the second intermediate in the aqueous oxidation of the Ga-Sb bond of GaCl2(H2O)-SbH2 (a cluster model of GaSb) by Br2 (3 further explicit waters, etchant at 1 mol/L, multistep oxidation; at this point: with the bond whole and no new group other than water on the metal after the oxidant has split) was studied in ωB97M-V/SMD//B3LYP-D4, where its Wiberg bond order (WBO) of the gallium–antimony bond to the leaving group equals 0.71, its IAO net charge q(Ga) of the central atom equals 0.81 e and its IAO atomic charge on the departing Sb atom equals 0.84 e. the intermediate in the aqueous cleavage of the Ga-Sb bond of Ga(OH)2(H2O)-SbH2 (a cluster model of GaSb) by acid hydrolysis with H3O⁺ (3 further explicit waters, etchant at 1 mol/L, hydrolysis; at this point: with the bond whole and no new group other than water on the metal) was studied in ωB97M-V/SMD//B3LYP-D4, where its Wiberg bond order (WBO) of the gallium–antimony bond to the leaving group equals 0.73, its IAO net charge q(Ga) of the central atom equals 1.18 e and its IAO atomic charge on the departing Sb atom equals 0.69 e.